First-principles data

a 3-atom Ag cluster on β-Si3N4(10-10) with 4.5 NH2 and 4.5 NH per nm², lowest form found, unreacted with the surface by r2SCAN+rVV10 (remark: this method missed its lab check; may include a change of the surface itself) => binding energy of one atom to the rest of the adsorbed cluster, relative to an isolated adatom (positive if bound) 1.07 eV